First-principles data

PET-OMat-S (machine-learned potential) predicts that NbIrCoNi (Pmmm) (remark: without LO-TO splitting) has a highest-frequency Γ mode without LO–TO splitting of 240 1/cm.